{"compound": "Hg3SiO5", "space_group": "P4/nmm", "method": "MACE-MPA-0 (machine-learned potential)", "frequency of the lowest Γ-point optical mode (negative values denote imaginary frequencies) [cm^-1]": -139.3}
{"compound": "FeNi2", "space_group": "I4/mmm", "method": "SevenNet-0 (machine-learned potential)", "frequency of the lowest Γ-point optical mode (negative values denote imaginary frequencies) [cm^-1]": 149.3}